DFT results

tetragonal MgBeTe$_2$ (magnesium beryllium telluride) (I$\bar{4}$2d, no. 122)
functional: HSE06 with spin-orbit coupling where it matters, at 300 K
HSE06 hole DOS mass: 0.63 m_0